Computed values

H2HgNCl (Pmma) was studied in DD-r²SCANH, where its calculated direct band gap equals 5.097 eV. InLiNa2Br6 (R3) was studied in DFT (PBEsol), where its elastic constant C44 equals 4.79 GPa, its Poisson's ratio (Hill) equals 0.262, its longitudinal wave speed c_L in a polycrystal equals 2.426 km s⁻¹, its polycrystalline transverse sound velocity equals 1.378 km s⁻¹ and its Debye temperature derived from elastic moduli equals 147.8 K. Within DFT (r2SCAN), AlNa2F5 (P4/mmm) is found to have an average volume per atom of 13.1 Å^3/atom. Within DFT (r2SCAN), Nb2HfCaB8 (Immm) is found to have a formation energy per atom of -0.75 eV per atom.